compound; system; theory; remark; mean d(M–O_2c) at the surface [Å]; mean Bader charge qB of μ_2-O at the surface [e]; mean d(M–O_4c) at the surface [Å]; mean Bader charge qB of μ_4-O at the surface [e]
free-standing HfO2 slab (parent phase: monoclinic P21/c, orientation: (010), cation layers: 6); pristine surfaces, 2D lattice optimized, areas of the initial as-cut cell; r²SCAN+rVV10; not checked against measurements; 1.97; -1.23; 2.21; -1.36
Pca2_1 Hf0.5Zr0.5O2 (010) slab in vacuum (6 cation layers); P ∥ c, alternating Hf/Zr planes, ε_biaxial = -1.5%, clean; r²SCAN+rVV10; not checked against measurements; 1.99; -1.24; 2.20; -1.36